Calculated properties

With r2SCAN+rVV10, we obtain for the reaction Si-C + H2S → Si-SH + H-C of one molecule with one Si-C bond in hydrogenated amorphous silicon carbon nitride (SiCN:H) with 39 at.% H (model composition Si$_{36}$N$_{22}$C$_{28}$H$_{54}$) (at one 1.85 Å bond picked as typical, with the attacked Si bonded to 1 H, 1 N and 2 C, and the leaving C to 1 H and 3 Si at angles of 106°, 110° and 116° to the bond, in the product) (remark: the glass is a bond-switching model) a Bader charge on Si at the site of attack of 2.75 e, a Bader charge on the leaving C atom of -1.42 e, a Bader charge of the molecule-derived S of -0.62 e and a transferred-H Bader charge of -0.04 e.

Calculations on the reaction Si-O + NH3 → Si-NH2 + H-O of one molecule with one Si-O bond in porous OSG (SiCOH) network of composition Si$_{27}$C$_{18}$O$_{45}$H$_{54}$ with three Si atoms for every two methyl groups (in the product state for one 1.64 Å bond selected for its low-energy transition state, attacked Si coordinated to 3 O and 1 C, leaving O to 2 Si at 128° to that bond) with r2SCAN+rVV10 (remark: the glass is a bond-switching model) yield a Bader charge on Si at the site of attack of 3.12 e, a Bader charge on the leaving O atom of -1.50 e, a Bader charge of the molecule-derived N of -1.60 e and a transferred-H Bader charge of 0.65 e.